Calculated properties

1. initially bare α-quartz SiO2(0001), closed by siloxane bridges, after replacing 7.0 O per nm² by 2 Cl each, 1.44 nm² cell: r²SCAN+rVV10 (remark: a rebuilt layer, which a real surface needn't reach; from a provisional projection) mean ICOHP of the intact back bonds to O before the modification (lifted surface Si bonded to 3 Cl of the added atoms) -9.07 eV, mean ICOHP of the intact back bonds to O after the modification (lifted surface Si bonded to 3 Cl of the added atoms) -8.36 eV
2. Br/Si(100)-(2×1) (two Br per dimer, one on each atom), one impact of a neutral 5 eV H atom, incident at 0° to the surface normal, trajectory 0.93 Å from Br (height 2.1 Å above the top) and 0.70 Å from a top-level Si, 0 K slab, snapshot at peak projectile force: r²SCAN (remark: not checked against measurements; one trajectory, not a mean) potential energy (relative to the slab at rest and the projectile far away) 4.24 eV
3. ZnO, complex of a Cu-for-Zn substitution and a Ga-for-Zn substitution, charge +1, spin 1/2, about C1 symmetry, nucleus: Cu with 4 O at 1.91 to 2.20 Å, part of the defect and with the most spin: PBEsol on HSE06 geometries (remark: transition-metal guests' couplings missed their lab check; the orbital term is left out, and may be large) axial ⁶³Cu hyperfine coupling b (A∥ = a + 2b) -206 MHz
4. HCOOH* → CHOH* + O* on Mo(321) already carrying 3.0 × 10¹⁴ (CH3)3CN/cm², supercell area of 1.67 nm²: harmonic transition-state theory on r²SCAN+rVV10//rev-vdW-DF2 (remark: the same calculation in rev-vdW-DF2 missed its lab check on clean surfaces' barriers; the layer has a lower arrangement that the search missed; counts from the reactant's rearranged layer; the search may have missed a lower arrangement of the layer; any barrier to entering the layer is left out) log10 of the reaction probability per collision from the gas (300 °C, if the layer doesn't block it) 0.0
5. Te on Si's site near the interface of pseudomorphic Si0.75Ge0.25 on Si(001), 2.0 Å deep on the Si side of interface 1, 4 Si bonds at the site: TASK (remark: one site in one model; shallow levels aren't counted) stable charge with the Fermi level at the VBM of Si0.75Ge0.25 2 e, stable charge with the Fermi level at the CBM of Si0.75Ge0.25 0.00 e
6. hydroxylated (001)-oriented monoclinic ZrO2 surface with 7.5 × 10¹⁴ bridging OH/cm², band of the O-H stretch of OH bonded to Mo and two Zr (one mode per cell) at the reacting site after the step O-H* + MoO2Cl2 → O-MoO2Cl* + HCl, 1.1 nm² surface cell: rev-vdW-DF2 (remark: the product may have lower forms) mean length of the stretching bonds 0.976 Å
7. beta-Ga2O3 in C2/m, Ca on Ga's site next to Si on Ga's site, charge +1, spin 1/2, on the Ga site with 4 O at a mean 1.84 Å and the Ga site with 6 O at a mean 2.00 Å, about C1 symmetry: DD-PBE0 on HSE06 geometries net spin on all the Ca atoms 0.00 electrons, net spin on all the Ga atoms -0.01 electrons, net spin on all the O atoms 1.02 electrons, net spin on all the Si atoms 0.00 electrons
8. N_i near the SiO2/Si3N4 interface, a-SiO2, 1.1 Å from interface 2, bonding 1 N + 1 Si (charge +1) / 3 Si (charge -3): HSE06 (remark: one site in one model; includes a wider rearrangement of the stack; the defect moves or rebonds away from this site; not converged with the cell's size; an unsure charge correction; this method missed its lab check) effective correlation energy U (charge -2) -1.20 eV